Simulation summary

Formula & Functional & Lowest Γ-point phonon frequency excluding acoustic modes (imaginary reported as negative) [cm-1] \\
\hline
CdI2-type SiS2 & PBEsol+D3(BJ) & 251.8 \\